Computed values

monoclinic Cs2Tl2ZnF6 (space group C2/m, No. 12) by hybrid DFT (HSE06) => calculated band-gap energy 4.74 eV
cubic Ba2TiIrO6 (space group Fm-3m, No. 225), recoil-free γ-ray resonance absorption by iridium-193 by DFT (r2SCAN) => Ir Mössbauer shift δ (w.r.t. Ir metal) -1.18 mm/s, iridium quadrupole splitting Δ 0.00 mm/s
orthorhombic LiHfSbS4 (space group Imma, No. 74) by hybrid DFT (HSE06) => calculated minimum direct band gap 1.30 eV, calculated band gap with SOC 1.25 eV, calculated smallest direct gap including spin–orbit coupling (SOC) 1.29 eV
tetragonal FeAuI4 (space group I-4, No. 82) by r²SCAN+U+rVV10 => average QTAIM charge of Fe 1.11 e, average QTAIM charge of Au 0.04 e, average QTAIM charge of I -0.29 e